We ran r²SCAN+rVV10 on AgGaTeS (space group Cc) and found that its rms displacement at 298 K (Ag, a) is 0.167 Å, its rms displacement at 298 K (Ag, b) is 0.171 Å, its rms displacement at 298 K (Ag, c) is 0.170 Å, its rms displacement at 298 K (Ga, a) is 0.116 Å, its rms displacement at 298 K (Ga, b) is 0.116 Å and its rms displacement at 298 K (Ga, c) is 0.112 Å.
We ran r²SCAN+U on CrMgO8P2Sr (space group P-1) and found that its rms displacement at 298 K (Sr, a) is 0.108 Å, its rms displacement at 298 K (Sr, b) is 0.084 Å, its rms displacement at 298 K (Sr, c) is 0.083 Å, its rms displacement at 298 K (Mg, a) is 0.083 Å, its rms displacement at 298 K (Mg, b) is 0.092 Å and its rms displacement at 298 K (Mg, c) is 0.105 Å.
We ran r2SCAN on P3Sr (space group C2/m) and found that its rms displacement at 298 K (Sr, a) is 0.105 Å, its rms displacement at 298 K (Sr, b) is 0.112 Å, its rms displacement at 298 K (Sr, c) is 0.105 Å, its rms displacement at 298 K (P, a) is 0.101 Å, its rms displacement at 298 K (P, b) is 0.091 Å and its rms displacement at 298 K (P, c) is 0.100 Å.
We ran r²SCAN+rVV10 on CH3NH3F (space group R3m) and found that its rms displacement at 298 K (F, c) is 0.211 Å and its rms displacement at 298 K (F, perpendicular to c) is 0.165 Å.
When Ca4N4Ti (space group P-1) is calculated with r2SCAN, the rms displacement at 298 K (Ca, a) is 0.082 Å, the rms displacement at 298 K (Ca, b) is 0.084 Å, the rms displacement at 298 K (Ca, c) is 0.086 Å, the rms displacement at 298 K (Ti, a) is 0.061 Å, the rms displacement at 298 K (Ti, b) is 0.062 Å and the rms displacement at 298 K (Ti, c) is 0.064 Å.
We ran r2SCAN on Fe2Sc2Zr3 (space group C2/m) and found that its rms displacement at 298 K (Sc, a) is 0.093 Å, its rms displacement at 298 K (Sc, b) is 0.090 Å, its rms displacement at 298 K (Sc, c) is 0.097 Å, its rms displacement at 298 K (Zr, a) is 0.087 Å, its rms displacement at 298 K (Zr, b) is 0.083 Å and its rms displacement at 298 K (Zr, c) is 0.088 Å.
We ran r²SCAN+U on FFeO3Se (space group P21/c) and found that its rms displacement at 298 K (O, a) is 0.107 Å, its rms displacement at 298 K (O, b) is 0.113 Å, its rms displacement at 298 K (O, c) is 0.095 Å, its rms displacement at 298 K (F, a) is 0.092 Å, its rms displacement at 298 K (F, b) is 0.101 Å and its rms displacement at 298 K (F, c) is 0.112 Å.
When CrB-type niobium monoboride is calculated with r2SCAN, the rms displacement at 298 K (Nb, a) is 0.045 Å, the rms displacement at 298 K (Nb, b) is 0.044 Å, the rms displacement at 298 K (Nb, c) is 0.042 Å, the rms displacement at 298 K (B, a) is 0.060 Å, the rms displacement at 298 K (B, b) is 0.064 Å and the rms displacement at 298 K (B, c) is 0.060 Å.